First-principles data

crystal & case & theory & remark & result \\
\hline
SiO₂(101) surface (α-cristobalite) bearing 4.9 OH/nm² as single silanols & reaction O-TaCl4* + AlEt3 → O-TaEtCl3* + AlEt2Cl (ligand swap with a co-reactant; following O-H* + TaCl5 → O-TaCl4* + HCl; the grafted Ta is bonded to one O and one OH of the surface), surface cell area 1.63 nm² & HSE06-D3(BJ)//r2SCAN+rVV10 & not checked against measurements & energy of adsorption before reaction, with negative values for bound states -1.40 eV; reaction energy ΔE, separated reactants → separated products -0.45 eV; E(separated products, best site found) − E(separated reactants) -0.56 eV; reaction energy from separated reactants to adsorbed products, before desorption -1.87 eV; energy required to desorb the gaseous product 1.42 eV \\
H-terminated Ge(110) (one H per surface Ge atom) & etch step (*Ge)(*GeH)GeF2 + HCl(g) → (*GeH)GeClF2 + *GeH (HCl breaking the Ge-Ge back bond; once the site has reacted with 1 HF), 1.36 nm² supercell & HSE06-D3(BJ)//r2SCAN+rVV10 & not checked against measurements & energy change on adsorption of the intact reactant (negative if bound) -0.30 eV; energy of the product state with respect to the non-interacting reactants -0.66 eV \\
Si(100)-(2×1):F with one F per dimer atom & etch step F2(g) → 2 F (together on the site's own Sn), with the surface's Si-Sn parted, and Si-F formed, and Sn-F parted (the first reaction of F2 near the Sn-Si dimer bond of (*Si)2(*SiF)SnF; Sn in place of the reacting Si atom), 1.18 nm² supercell & RPBE//r2SCAN+rVV10 & not checked against measurements & energy change on adsorption of the intact reactant (negative if bound) 0.16 eV; energy of the product state with respect to the non-interacting reactants -5.49 eV \\